{"compound": "In₄NAs₃", "space_group": "R3m", "method": "DFT-LDA", "unit cell dimension a [Å]": 4.064, "lattice constant c [Å]": 40.32, "crystal density [g/cm³]": 6.030, "mean nearest-neighbor separation [Å]": 2.430, "smallest interatomic separation [Å]": 2.138}
{"compound": "ScTaNb2Re2", "space_group": "Imm2", "method": "DFT (PBE)", "unit cell dimension a [Å]": 5.301, "lattice parameter b [Å]": 5.460, "lattice constant c [Å]": 7.515}
{"compound": "TiTaAl₂", "space_group": "Cmmm", "system": "Mo-for-Ta substitution, site fraction 1/9", "method": "DFT (PBEsol)", "unit cell dimension a [Å]": 5.582, "lattice parameter b [Å]": 8.166, "lattice constant c [Å]": 2.798, "average distance from the impurity site to the 12 nearest atoms [Å]": 2.808, "ΔV/V (per-atom volumes) [%]": -0.584}
{"compound": "PdNiSi₄", "space_group": "R3̄m", "method": "DFT (PBEsol)", "unit cell dimension a [Å]": 3.936, "lattice constant c [Å]": 19.42, "crystal density [g/cm³]": 5.305, "mean nearest-neighbor separation [Å]": 2.364, "smallest interatomic separation [Å]": 2.320}
{"compound": "α-Hf", "method": "DFT (PBEsol)", "unit cell dimension a [Å]": 3.156, "lattice constant c [Å]": 4.991, "crystal density [g/cm³]": 13.77, "mean nearest-neighbor separation [Å]": 3.090, "average bond length from Hf to its 12 closest atoms [Å]": 3.123, "experimental value": "a = 3.2, c = 5.07 Å (hcp, 298 K), density = 13.3 g/cm³ (α)"}
{"compound": "InN", "space_group": "F-43m", "method": "DFT (PBE)", "unit cell dimension a [Å]": 5.053, "crystal density [g/cm³]": 6.634, "mean nearest-neighbor separation [Å]": 2.188, "smallest interatomic separation [Å]": 2.188, "experimental value": "a = 4.98 Å (cubic, 300 K), density = 6.97 g/cm³ (cubic, X-ray)"}
{"compound": "SnPb5S4Se2", "space_group": "P2/m", "method": "DFT (r2SCAN)", "unit cell dimension a [Å]": 6.029, "lattice parameter b [Å]": 6.028, "lattice constant c [Å]": 9.498}
{"compound": "Ta₅Si₃", "space_group": "Fmmm", "system": "Sb-for-Si substitution (9-fold site), site fraction 1/12", "method": "DFT (PBEsol)", "unit cell dimension a [Å]": 9.247, "lattice parameter b [Å]": 9.281, "lattice constant c [Å]": 11.88, "average distance from the impurity site to the 9 nearest atoms [Å]": 2.698, "ΔV/V (per-atom volumes) [%]": 1.934}
{"compound": "MgZn2O3", "space_group": "Cm", "method": "DFT (PBE)", "unit cell dimension a [Å]": 11.92, "lattice parameter b [Å]": 3.294, "lattice constant c [Å]": 7.740}
{"compound": "TiTaCo₆", "space_group": "P4/mmm", "system": "Mo-for-Ta substitution, site fraction 1/4", "method": "DFT-LDA", "unit cell dimension a [Å]": 3.523, "lattice constant c [Å]": 7.023, "average distance from the impurity site to the 12 nearest atoms [Å]": 2.476, "ΔV/V (per-atom volumes) [%]": -0.526}
{"compound": "cubic Ag₂O", "space_group": "Pn3̄m", "method": "DFT (PBEsol)", "unit cell dimension a [Å]": 4.702, "crystal density [g/cm³]": 7.402, "mean nearest-neighbor separation [Å]": 2.036, "smallest interatomic separation [Å]": 2.036, "experimental value": "a = 4.74 Å (C3 (cuprite type), diffraction), density = 7143 kg/m³ (290 K)"}
{"compound": "Fe₃Ge", "system": "thin (111)-oriented layer, approximately 8 Å thick", "method": "DFT (PBEsol)", "unit cell dimension a [Å]": 5.087, "mean nearest-neighbor separation [Å]": 2.497, "z_max − z_min of the atomic positions [Å]": 6.649}